Crystal & Space group & Method & Result \\
\hline
Ca3FeScSi3O12 & Ia-3 & r2SCAN+U & band gap pressure coefficient 14.7 meV/GPa; calculated derivative of the band gap with respect to ln V -2.20 eV; calculated logarithmic volume derivative of the minimum direct bandgap -2.21 eV; logarithmic derivative of the magnetic moment with respect to volume 0.00; bulk modulus (K) 149 GPa \\
HfZrP & Pnma, orthorhombic & r2SCAN meta-GGA & ω$_{p}$ 3.02 eV; rms band velocity at the Fermi level 3.29 ×10⁵ m/s; electrical resistivity times electron MFP 18.6 ×10⁻¹⁶ Ω m²; minimum plasma frequency 2.24 eV; maximum plasma frequency 3.85 eV; best-axis ρλ 11.7 ×10⁻¹⁶ Ω m² \\
Sb$_{2}$OF$_{8}$ & P2/c, monoclinic & r2SCAN+rVV10 shifted to the HSE06 gap & n$_{b}$(589 nm) 1.54; refractive index at 589 nm at 47° to the c axis 1.54; 589 nm refractive index along an indicatrix axis inclined at 31° to a 1.59 \\
Ti$_{3}$RhC & Cmcm, orthorhombic & r2SCAN meta-GGA & C$_{11}$ 342 GPa; C$_{12}$ 119 GPa; C$_{13}$ 95.5 GPa; C$_{22}$ 275 GPa; C$_{23}$ 153 GPa; C$_{33}$ 320 GPa \\
YNiAs$_{2}$ & P4/nmm, tetragonal & r2SCAN meta-GGA & calculated band gap 0.00 eV \\
Sr$_{3}$La$_{3}$ScTe$_{8}$ & R$\bar{3}$m, rhombohedral & r2SCAN+rVV10 & width of the energy range where the principal components of Re ε differ in sign 0.00 eV; mean imaginary part of the interband dielectric function from 800 to 2500 nm 1.3 \\
W$_{2}$Rh$_{5}$Pt$_{5}$ & C2/m, monoclinic & r2SCAN meta-GGA & absorptive part of the interband relative permittivity at 0.5 eV 145; absorptive part of the interband relative permittivity at 0.75 eV 88; absorptive part of the interband relative permittivity at 1 eV 69; absorptive part of the interband relative permittivity at 1.25 eV 65; absorptive part of the interband relative permittivity at 1.5 eV 56; absorptive part of the interband relative permittivity at 2 eV 47 \\
V$_{4}$OF$_{11}$ & P1, triclinic & r2SCAN+U & average Bader volume of V 7.5 Å^3; average Bader volume of O 14.7 Å^3; average Bader volume of F 14.0 Å^3 \\
La$_{2}$Ag$_{3}$Zn$_{4}$Al & P$\bar{4}$m2, tetragonal & r2SCAN meta-GGA & modulus of rigidity 15.1 GPa; elastic modulus (E) 42.4 GPa; Poisson's ratio (μ) 0.41; crystallographic density D$_{x}$ 7.11 g/cm^3; bulk modulus (K) 76.3 GPa; universal elastic anisotropy (A$_{U}$) 1.9 \\
BiInSn$_{2}$Br$_{8}$ & P$\bar{1}$, triclinic & r2SCAN+rVV10 & cell volume per atom 35.7 Å3/atom \\
BaCuVTe$_{3}$ & Cmcm, orthorhombic & r2SCAN+rVV10 & calculated band gap 0.00 eV \\
V$_{2}$Co$_{3}$B$_{2}$ & Cmmm, orthorhombic & r2SCAN meta-GGA & density of states at the Fermi level 0.55 per eV per atom \\
SnSiP & Cmcm, orthorhombic & r2SCAN+rVV10 & modulus of rigidity 29.0 GPa; elastic modulus (E) 74.7 GPa; Poisson's ratio (μ) 0.29; crystallographic density D$_{x}$ 4.33 g/cm^3; bulk modulus (K) 56.9 GPa; universal elastic anisotropy (A$_{U}$) 2.3 \\
Pd$_{6}$Pt$_{3}$Al & P2$_{1}$/m, monoclinic & r2SCAN meta-GGA & closest Pd–Al contact distance 2.56 Å; Pd–Pd nearest-neighbor distance 2.69 Å; closest Pd–Pt contact distance 2.72 Å \\
beta-NaAlO$_{2}$ & - & HSE06 hybrid DFT & calculated minimum direct energy gap 5.74 eV; calculated band gap with SOC 5.68 eV \\
NbPd7Pt4 & P-1 & r2SCAN meta-GGA & Nb 4d orbital occupancy per atom 3.8; barycentre of the filled part of the Nb 4d band referenced to the Fermi energy -3.52 eV; Pd 4d orbital occupancy per atom 9.3; barycentre of the filled part of the Pd 4d band referenced to the Fermi energy -2.83 eV; Pt 5d orbital occupancy per atom 8.9; barycentre of the filled part of the Pt 5d band referenced to the Fermi energy -3.21 eV \\